First-principles data

Formula, Case, Functional, Remark, Base-10 logarithm of the uptake rate on Ru(0001) relative to Si3N4 at 150 °C, Base-10 logarithm of the uptake rate on Ru(0001) relative to Si3N4 at 250 °C, Base-10 logarithm of the uptake rate on Ru(0001) relative to Si3N4 at 350 °C
adsorbate-free Ru(0001) against non-crystalline Si3N4 with 4.3 NH2 and 4.3 NH per square nanometre, "initial uptake of tetrakis(dimethylamido)titanium after the inhibitor aniline (100 Pa; a layer with a one-molecule gap in each cell wherever it stays), precursor pressure at the surface 10 Pa", transition-state theory on optB88-vdW//r2SCAN+rVV10 (no better than guessing on published processes), "r2SCAN+rVV10 missed its lab check on sticking probabilities; first steps on ideal surfaces, not a film's selectivity; one patch of a glass that a learned potential made; the slab has a lower form; this approach missed its lab check on selectivity; uptake on Ru(0001) may be too high", 1.1, 2.4, 3.3